| compound | space group | theory | lowest optical phonon at the zone centre (negative if imaginary) [cm⁻¹] |
|---|---|---|---|
| InGa2PBi2 | P3m1 | PET-MAD-S 1.6 (machine-learned potential) | 29.65 |